Compound; System; Theory; Remark; Dissociation energy at 0 K [eV]
gas-phase dissociation SnMeCl3⁻ → SnMeCl2⁻ + Cl; -; ωB97M-V//ωB97X-D3(BJ); not checked against measurements; 2.40
gas-phase dissociation MoCpBr2⁺ → MoCpBr⁺ + Br; -; ωB97M-V//ωB97X-D3(BJ); not checked against measurements; 2.55
gas-phase dissociation Si(NMe2)3(OEt)⁺ → Si(NMe2)3 + OEt⁺ (rearranged); -; ωB97M-V//ωB97X-D3(BJ); not checked against measurements; 4.25
anion dissociation (MoO2(OH)2⁻ → MoO(OH)2⁻ + O, gas phase); -; ωB97M-V//ωB97X-D3(BJ); not checked against measurements; 6.59
gas-phase dissociation Al(OMe)2⁺ → Al(OMe)⁺ + OCH3; -; ωB97M-V//ωB97X-D3(BJ); not checked against measurements; 4.60
the gas-phase dissociation TeH(SiH3)⁻ → TeH⁻ + SiH3; -; ωB97M-V//ωB97X-D3(BJ); not checked against measurements; 0.72
gas-phase dissociation Mo(CO)2(PMe3)⁺ → Mo(CO)(PMe3)⁺ + CO; -; ωB97M-V//ωB97X-D3(BJ); "not checked against measurements; far from the other functionals"; 1.31
gas-phase dissociation NiI(NH2)⁺ (rearranged) → NiI + NH2⁺; -; ωB97M-V//ωB97X-D3(BJ); "not checked against measurements; a ground state's spin is unsure"; 4.90
gas-phase dissociation HfCl3(NHMe)⁻ → HfCl2(NHMe) + Cl⁻; -; ωB97M-V//ωB97X-D3(BJ); not checked against measurements; 2.38
unimolecular dissociation pathway SiO(OH)2⁻ → OH⁻ + SiO(OH) in vacuum; -; ωB97M-V//ωB97X-D3(BJ); not checked against measurements; 4.21
gas-phase dissociation Hf(NMe2)3⁺ → Hf(NMe2)2 + NMe2⁺; -; ωB97M-V//ωB97X-D3(BJ); "not checked against measurements; a ground state's spin is unsure; the ion is taken intact, though it has a lower isomer"; 7.22
gas-phase dissociation SiMe3(StBu)⁻ (in loosely held pieces) → SiMe2(StBu)⁻ + CH3; -; ωB97M-V//ωB97X-D3(BJ); not checked against measurements; 2.46
gas-phase dissociation Mn(MeCp)(CO)⁻ → Mn(CO) + MeCp⁻; -; ωB97M-V//ωB97X-D3(BJ); "not checked against measurements; spin-contaminated; a ligand is only loosely held, with no true bond"; 1.63
gas-phase dissociation Mo(CO)(CNMe)⁺ → Mo(CNMe) + CO⁺; CNMe: methyl isocyanide; ωB97M-V//ωB97X-D3(BJ); "not checked against measurements; a ground state's spin is unsure"; 10.19
gas-phase dissociation BMe(NEtMe)⁺ → BMe + NEtMe⁺ (rearranged); -; ωB97M-V//ωB97X-D3(BJ); not checked against measurements; 3.79
gas-phase dissociation Mo(NtBu)F⁺ → MoF⁺ + NtBu; -; ωB97M-V//ωB97X-D3(BJ); not checked against measurements; 5.07
gas-phase dissociation SiF(NMe2)3⁺ → SiF(NMe2)2⁺ + NMe2; -; ωB97M-V//ωB97X-D3(BJ); not checked against measurements; 2.55
anion dissociation (SiHBrI2⁻ → SiHI2⁻ + Br, gas phase); -; ωB97M-V//ωB97X-D3(BJ); not checked against measurements; 2.21
the gas-phase dissociation Ru(allyl)Br(CO)2⁻ → RuBr(CO)2⁻ + allyl; -; ωB97M-V//ωB97X-D3(BJ); not checked against measurements; 1.76
gas-phase dissociation TeMe(NCO)⁺ → Te(NCO) + CH3⁺; -; ωB97M-V//ωB97X-D3(BJ); not checked against measurements; 3.78
the gas-phase dissociation WCl5(NCMe)⁺ → WCl5 + MeCN⁺; NCMe: acetonitrile; ωB97M-V//ωB97X-D3(BJ); "not checked against measurements; far from the other functionals"; 4.65
the gas-phase dissociation NiF(dmamp)⁺ → NiF + dmamp⁺ (rearranged); dmamp: 1-dimethylamino-2-methyl-2-propoxo; ωB97M-V//ωB97X-D3(BJ); not checked against measurements; 0.81
gas-phase dissociation Si(NH2)(OMe)2⁻ → Si(NH2)(OMe)⁻ + OCH3; -; ωB97M-V//ωB97X-D3(BJ); not checked against measurements; 4.51
gas-phase dissociation AsCl2(NHMe)⁺ → AsCl(NHMe) + Cl⁺; -; ωB97M-V//ωB97X-D3(BJ); "not checked against measurements; the ion is at best metastable"; 7.36